Computed values

## RbKMgSnTe4 (I222)
PBEsol results
m_h* (harmonic average over directions): 0.636 mₑ
G_Hill: 10.85 GPa
modulus of elasticity (Hill average): 27.26 GPa
highest Γ-point phonon frequency of the simulation cell: 247.2 cm-1
formation energy referenced to the I-42m phases of K2MgSnTe4 and Rb2MgSnTe4: 2.009 meV atom⁻¹
VRH Poisson's ratio: 0.256

## Bi2Si2O7 (No. 12), Ge_Si, site fraction 1/6
HSE06 results
computed largest spacing between adjacent energy levels near the Fermi level: 3.427 eV
computed energy gap between occupied and unoccupied states: 3.427 eV

## (11-20) InCuAg4 surface (No. 156), 8.8 Å thin film
vdW-DF2 results
remark: doubtful: it includes the strain energy of another functional's geometry
surface formation energy: 0.34 J/m2

## delafossite CuYO2 (No. 166), W_Cu, site fraction 1/13
r2SCAN results
cell length a: 3.524 angstrom
lattice constant c: 16.99 angstrom
mean dopant–neighbour distance over the 2 closest atoms: 1.870 angstrom
change in average atomic volume: -0.546 %

## MoNbO4 (No. 119)
r2SCAN+SOC results
N(E) within ~0.4 eV of E_F: 0.268 states/eV per atom

## (11-20) ordered YTe0.5S0.5 surface (No. 194), 8.0 Å thin film
LDA results
electron work function: 3.41 eV

## ScRbO2 (No. 122)
DD-PBE0 results
computed largest spacing between adjacent energy levels near the Fermi level: 6.462 eV
computed energy gap between occupied and unoccupied states: 6.462 eV

## SnRb2Sb2 (No. 15)
r2SCAN results
computed largest spacing between adjacent energy levels near the Fermi level: 0.825 eV
computed energy gap between occupied and unoccupied states: 0.825 eV

## (111) L12 Ir3U surface, 6.9 Å thin film
HSE06 results
remark: doubtful: it includes the strain energy of another functional's geometry
surface formation energy: 2.43 J/m2

## SnKFI2 (No. 11), nanosheet, layer count 1
HSE06+D3 results
electron affinity (EA): 2.58 eV

## Pt5TlAs (P4/mmm), neutral Pt-on-As antisite, 28-atom cell, from the pure elements
PET-OMAD-S (machine-learned potential) results
formation enthalpy: 2.09 eV

## Al5Ni2CoRu2 (No. 123), neutral Al_Ni, relative to the pure elements, supercell of 40 atoms
r2SCAN results
remark: doubtful
formation enthalpy: 1.40 eV